Simulation summary

* CsCuS (Cmcm): r2SCAN+rVV10 volumetric mass density 3.88 g/cm³, decomposition energy (negative if stable) -30 meV/atom, cohesive energy E<sub>c</sub> 3.55 eV per atom
* CaBe<sub>4</sub>CN<sub>2</sub> (No. 166): DFT (r2SCAN) volumetric mass density 2.94 g/cm³, cohesive energy E<sub>c</sub> 5.15 eV per atom